GW (G0W0@r2SCAN) gives NbVO5 (space group No. 129) (uniaxially strained by +2% along [001]) a computed minimum direct band gap of 3.269 eV.

HSE06+D3(BJ) gives C10H10I2CdN6O2 (space group No. 2) a computed minimum direct band gap of 2.778 eV and a directional harmonic mean hole mass ⟨1/m_h*⟩⁻¹ of 0.814 mₑ.

GW (G0W0@r2SCAN) gives P4Ta2O11 (space group P-1) a computed minimum direct band gap of 4.390 eV.

r2SCAN+rVV10 gives W3S2Se2Te2 (space group No. 156) (pressurized to 1.5 GPa) a computed minimum direct band gap of 1.683 eV.

HSE06 gives HgGa4As4S (space group No. 160) ((10-10) biaxial strain, ε = +2.4%) a computed minimum direct band gap of 0.723 eV, an E_strained − E_unstrained of 11.77 meV atom⁻¹ and a mean biaxial stress (tension positive) of 3.365 GPa.

HSE06 gives LiLuNiPb (space group No. 216) ((001) biaxial strain, ε = +0.5%) (remark: doubtful: the k-points may have missed a band edge, or a crossing of bands) a computed minimum direct band gap of 1.001 eV.

LDA gives thortveitite (Sc2Si2O7) (pressurized to 10 GPa) a computed minimum direct band gap of 4.739 eV.

HSE06 predicts that CO2 (space group P21/c) has a computed minimum direct band gap of 9.480 eV and a directional harmonic mean hole mass ⟨1/m_h*⟩⁻¹ of 3.395 mₑ.

rVV10 gives C12H16NiO2S8 (space group P-1) (at 2 GPa) a computed minimum direct band gap of 0.493 eV.

HSEsol predicts that Sc2CI2 (space group No. 164) has a computed minimum direct band gap of 1.912 eV.

vdW-DF-C09 predicts that cubic CsPbCl3 (space group No. 221) ((001) biaxial strain, ε = -0.5%) has a computed minimum direct band gap of 1.828 eV.

AM05 gives LiBa2AgP2 (space group P-6m2) a computed minimum direct band gap of 0.765 eV.

r2SCANh predicts that ordered Cd0.8Zn0.2Se (space group No. 82) has a computed minimum direct band gap of 1.659 eV.

HSE06+D3(BJ) gives C4H6As10 (space group P21/c) (at 1 GPa) a computed minimum direct band gap of 0.461 eV.

r2SCAN0 gives Mg2P2O7 (space group No. 14) (in the unit cell of Fe2P2O7) a computed minimum direct band gap of 8.709 eV.

GGA-PBEsol predicts that InGa4Al2N7 (space group No. 160) has a computed minimum direct band gap of 0.971 eV.